GGA-PBEsol predicts that Br₆PtRa (R-3m) has a volume of 30.4 Å³/atom.
BEEF-vdW predicts that a (101)-oriented Ag₄Ca₅Zn surface (P4/mmm) (thickness t = 14.3 Å) (remark: doubtful: it includes the strain energy of another functional's geometry) has a surface energy of 0.79 J/m2.
HSE predicts that a (10-10)-oriented Al₃MnSi₂Y₃ surface (P-62m) (thickness t = 5.9 Å) (remark: not the ground state) has a density of states within about 0.2 eV of the Fermi level of 0.267 states/eV per atom, a spin polarisation near the Fermi level of -45.84 % and a largest spin moment on one atom of 3.940 μB.
r²SCAN gives AuInZr (F-43m) a lattice constant a of 6.469 Å, a density of 9.888 g/cm³, a mean distance to the nearest neighbour of 2.801 Å and a mean distance from Au to its 8 nearest neighbours of 2.801 Å.
optB88-vdW gives the point defect Bi_{Ti} (site 2 of 2) in NTeTi₃ (Cmcm) (1/18 substitution) (remark: doubtful: it includes the strain energy of another functional's geometry) a substitution energy of 3.55 eV.
HSE gives a (0001)-oriented AuPt₃Sb₈ surface (R-3) (thickness t = 3.8 Å) a work function of 4.29 eV.
r²SCAN gives the point defect Zn_{Cu} in CoCuTi (P4/nmm) (1/8 substitution) (remark: doubtful) a net spin moment of the cell of 5.59 μB.
optPBE-vdW gives the point defect N_{O} in infinite-layer CaCuO₂ (1/16 substitution) (remark: doubtful: it includes the strain energy of another functional's geometry) a substitution energy of 4.58 eV.